- bare ruthenium(0001), (cyclopentadienyl)tris(dimethylamido)hafnium adsorbed on a full inhibitor layer of benzotriazole (bound by benzotriazole → C6H5N3*; 1.9 per nm²), less one molecule per cell,, slab cell with a surface area of 1.57 nm²: transition-state theory on rev-vdW-DF2//r2SCAN+rVV10 (remark: not checked against measurements; with estimated vibrations) Arrhenius activation energy of molecular desorption (250 °C) 1.28 eV, log10 of the rate constant of molecular desorption in s⁻¹ (150 °C) 8.6, log10 of the rate constant of molecular desorption in s⁻¹ (250 °C) 11.5
- gas-phase dissociation W(iPr)F5⁻ → WF5⁻ + iPr: ωB97M-V//ωB97X-D3(BJ) (remark: not checked against measurements) dissociation energy at 0 K 2.28 eV
- amorphous indium zinc oxide with an atomic In:Zn ratio of 1:2, O atom (bonded to 3 In and 1 Zn; 2.45 Å from the defect) at interstitial H (charge -1; as H on metal; nearest metals Zn at 1.6 Å, In at 2.3 Å, In at 2.5 Å, Zn at 2.8 Å and In at 3.1 Å): DFT-r2SCAN (remark: such values missed their lab check; a learned potential made the glass; the structure isn't a minimum in HSE06; usually not the lowest form at this charge; includes a lasting rearrangement of the glass) quadrupole coupling C_Q of ¹⁷O 1.76 MHz, field-gradient asymmetry η 0.71
- tungsten silicide, (2 1 -1) face, C11b structure, unreconstructed, vicinal to (110), second lowest-energy edge termination in PBEsol at midway chemical potentials, whose least coordinated atom is Si with 5 neighbours, with 1 more Si atom per period than the crystal and its terraces would have: DFT-PBEsol (remark: not checked against measurements) work function 5.08 eV
- non-crystalline TiO2 with 4.1 surface OH groups per square nanometer, reaction C2H5O* → C2H4 + O* + H* at a full inhibitor layer of ethanol (bound by EtOH + OH* → C2H5O* + H2O; 4.1 per nm²), slab cell with a surface area of 1.46 nm²: transition-state theory on r2SCAN+rVV10 (remark: this method missed its lab check on layers' densities and losses; one patch of a glass that a learned potential made; the loss may only thin the layer) log10 of the net rate per site in s⁻¹, ignoring competing reactions (150 °C) -5.1, log10 of the net rate per site in s⁻¹, ignoring competing reactions (250 °C) -1.8, log10 of the net rate per site in s⁻¹, ignoring competing reactions (350 °C) 0.5, log10 of the net rate per site in s⁻¹, ignoring competing reactions (450 °C) 2.1
- a-Cu65Al35, generated by melt quenching: LDA on PBEsol geometries (remark: one sample is partly crystalline; a learned potential made the glass) density of states at the Fermi level 0.23 states/(eV atom)
- near-interfacial H_i defect in the a-HfO2/single-layer MoS2 heterostructure, within amorphous HfO2, 5.4 Å off interface 2, attached to 1 O in charge state q = +1, to 3 Hf in charge state q = -1: r2SCAN+rVV10 (remark: one site in one model; one charge is only metastable; the same calculation in HSE06 missed its lab check) transition level above valence band of monolayer MoS2 (+1/-1) 2.64 eV
- m-hafnium dioxide, Te on the O site, 3-fold Hf-coordinated O site, mean distance 2.08 Å, total magnetic moment 1 μB for q = +1 and 0 μB for q = 0: DD-r2SCAN (remark: it has rearranged away from the named sites; one charge is never the lowest (negative U); the host also self-traps holes; from an extrapolated curve; such barriers missed their lab check, and real ones can be far lower) classical capture barrier from the configuration-coordinate curves (hole capture at charge 0) 1.74 eV
- fluorine-on-oxygen substitutional defect in amorphous indium-gallium-zinc oxide (In:Ga:Zn molar ratio of 4:1:1), on the oxygen site formerly bound to gallium at 2.00 Å, zinc at 2.07 Å and indium at 2.27 and 2.30 Å: HISS (remark: a learned potential made the glass; not checked against measurements; one site in one model) reaction energy of filling the O vacancy (negative if favourable) (from ½F2, charge +2 when empty and +1 when filled, Fermi level at the conduction band minimum) -4.59 eV
- fcc Ir (Fm-3m), Zn on Ir's site next to a vacancy of Ir, in the lowest form on its migration path: RPBE (remark: the same calculation in PBEsol missed its lab check) lowest principal value of the elastic dipole (positive if it expands the crystal) -11.5 eV, middle principal value of the elastic dipole (positive if it expands the crystal) -11.3 eV, highest principal value of the elastic dipole (positive if it expands the crystal) -9.6 eV
- CH3-terminated amorphous SiO2 (4.1 Si-CH3 nm⁻²), C atom (in a molecule with no bond to the surface; bonded to 4 C) of intact adsorbed dicobalt hexacarbonyl tert-butylacetylene, adsorption density 0.69 nm⁻²: HSE06 ΔSCF on r2SCAN+rVV10 geometries (remark: its lab check passed, but had no case like this; one small patch, and a learned potential made the glass) core-level C 1s binding energy (from the vacuum level of the adsorbate-free surface, calibrated to one measured line) 290.22 eV
- hydrogen-terminated silicon (110) with one Si-H bond per top-layer atom, etch step (*Si)SiCl3 → *SiCl + SiCl2(g) (SiCl2 leaving; once the site has reacted with 2 HCl), 1.25 nm² slab model: r2SCAN+rVV10 (remark: its k-points omit Γ, so the gap may be too wide; may include the relief of strain in an etched pit) highest occupied level of the slab (after the step, with any gaseous product gone, relative to vacuum) -5.41 eV, lowest unoccupied level of the slab (after the step, with any gaseous product gone, relative to vacuum) -3.29 eV